DFT results

Compound, Symmetry, Method, Result, measured
Rb₂VSe₃, C2/m, r²SCAN+rVV10, largest spin moment within a sphere 0.49 μB, -
MnPd₃Cu, C2/c, r2SCAN, largest spin moment within a sphere 4.12 μB, -
W₃Cr₃B₄, Amm2, r2SCAN, largest spin moment within a sphere 1.76 μB, -
Cr₅Rh₆Sn, Immm, r2SCAN, largest spin moment within a sphere 2.92 μB, -
CsHg₂VBr₈, P-1, r²SCAN+rVV10, largest spin moment within a sphere 1.79 μB, -
Zr₅Fe₄Cu, P4/mmm, r2SCAN, largest spin moment within a sphere 1.97 μB, -
CaRhRuO₆, P-31c, r2SCAN, largest spin moment within a sphere 1.18 μB, -
Li₂AgUSe₄, P2/m, r2SCAN, largest spin moment within a sphere 1.66 μB, -
TcHICl6, P1, r²SCAN+rVV10, largest spin moment within a sphere 1.86 μB, -
YMn₂Ge₂, I4/mmm, r2SCAN, largest spin moment within a sphere 3.53 μB, ordered moment = 2.95 μB (for Mn)
FeAl6Ge2, P-62m, r2SCAN, largest spin moment within a sphere 1.01 μB, -
FrTi₂Cl₇, P2₁/m, r²SCAN+U+rVV10, largest spin moment within a sphere 0.79 μB; best other order less best altermagnet -5.2 meV per magnetic atom, -
LaFe₂C₂, Fddd, r2SCAN, largest spin moment within a sphere 1.07 μB; mean spin splitting in the top 1 eV of filled states 0.099 eV; mean spin splitting in the bottom 1 eV of empty states 0.093 eV; largest spin polarisation of a current 5 %; best other order less best altermagnet 2.3 meV per magnetic atom, -
LaCoGe, P4/nmm, r2SCAN, largest spin moment within a sphere 1.48 μB, -
La₂VN₃, Immm, r2SCAN, largest spin moment within a sphere 0.44 μB, -
Ni₂IrPd, P4/mmm, r2SCAN, largest spin moment within a sphere 0.79 μB, -
CoPdGe₂, Pmc2₁, r2SCAN, largest spin moment within a sphere 0.66 μB, -
MnGa2SeS3, P1, r2SCAN, largest spin moment within a sphere 4.21 μB, -
Ti₂NbPt, Ama2, r2SCAN, largest spin moment within a sphere 0.37 μB, -
Tl₂MnF₅·H₂O, Cmcm, r²SCAN+U+rVV10, largest spin moment within a sphere 3.28 μB; mean spin splitting in the top 1 eV of filled states 0.014 eV; mean spin splitting in the bottom 1 eV of empty states 0.001 eV; best other order less best altermagnet -0.2 meV per magnetic atom, -
BaAgPdF₆, P1, r2SCAN, largest spin moment within a sphere 0.60 μB, -
V2MoTe6, C2/m, r²SCAN+rVV10, largest spin moment within a sphere 1.28 μB, -
perovskite CaCoH₃, -, r2SCAN, largest spin moment within a sphere 1.40 μB, -
Mn₃Fe, Immm, r2SCAN, largest spin moment within a sphere 3.30 μB, -
Na5LiNi2(CO3)2(PO4)2, Pm, r²SCAN+U, largest spin moment within a sphere 1.71 μB, -
ZnVP₂O₇, P-1, r²SCAN+U, largest spin moment within a sphere 2.24 μB, -
MgAlCm3S7, P63, r2SCAN, largest spin moment within a sphere 6.72 μB; best other order less best altermagnet -0.7 meV per magnetic atom, -
Cs₂KNp₂O₇, P-1, r²SCAN+U, largest spin moment within a sphere 1.66 μB, -
Sr₂Ru₃O₁₀, P-1, r2SCAN, largest spin moment within a sphere 1.17 μB, -
V₂CrPt₈, C2/m, r2SCAN, largest spin moment within a sphere 3.16 μB, -
Ag₂MnSnSe₄, Pmn2₁, r²SCAN+rVV10, largest spin moment within a sphere 4.25 μB; best other order less best altermagnet -5.4 meV per magnetic atom, -
CoGaIO6, P-31c, r2SCAN, largest spin moment within a sphere 2.62 μB; mean spin splitting in the top 1 eV of filled states 0.008 eV; mean spin splitting in the bottom 1 eV of empty states 0.006 eV; best other order less best altermagnet 3.8 meV per magnetic atom, -